crystal & space group & method & remark & result \\
\hline
M-type LuTaO₄ & C2/c & vdW-DF-cx & doubtful: it includes the strain energy of another functional's geometry & energy per atom referenced to the P4̄m2 structure -163.5 meV/atom \\
Ta₂NbC₃ & P3 & DFT (PBEsol) & - & calculated E_gap 0.0 eV \\